diamond cubic Si, Sn_Si-Te_Si pair, charge +1, spin 1/2, about C3v symmetry, nucleus: Te with 3 Si at 2.62 to 2.63 Å and 1 Sn at 2.83 Å, part of the defect, 2.62 Å from the atom with the most spin / HSE06 (remark: probably depends on the cell's size; the isotropic part lacks core polarization; in a test radical the isotropic part was over 25% off the all-electron value) / principal component of the ¹²⁵Te A tensor smallest in absolute value -3180 MHz / tellurium-125 hyperfine principal value, middle by magnitude -3180 MHz / ¹²⁵Te hyperfine tensor eigenvalue largest in magnitude -3231 MHz